When the (01-12) corundum-type In2S3 surface (against: CdTe) is calculated with band alignment (HSE06, as a correction to r2SCAN+rVV10), the HSE06 conduction band offset relative to CdTe is -1.10 eV, the hole barrier height Φh from CdTe (HSE06) is 1.01 eV and the minimum band offset relative to CdTe (HSE06) is -1.10 eV.
We ran band alignment (HSE06, as a correction to r2SCAN+rVV10) on the (010) surface of Na2TiP2 (Ibam) (atoms: as cut, against: CdTe) and found that its HSE06 conduction band offset relative to CdTe is 1.73 eV, its hole barrier height Φh from CdTe (HSE06) is -2.41 eV and its minimum band offset relative to CdTe (HSE06) is -2.41 eV.
We ran band alignment (HSE06, as a correction to r2SCAN+rVV10) on the (100) AsNaZn surface (P4/nmm, no. 129) (against: CdTe) and found that its HSE06 conduction band offset relative to CdTe is 1.38 eV, its hole barrier height Φh from CdTe (HSE06) is -1.65 eV and its minimum band offset relative to CdTe (HSE06) is -1.65 eV.